CuAuC₈N₆ (space group Cm, no. 8); mBEEF (remark: doubtful: it includes the strain energy of another functional's geometry); ΔE_mix vs. Ima2 CuC₄N₃ and Ima2 AuC₄N₃ 34.49 meV atom⁻¹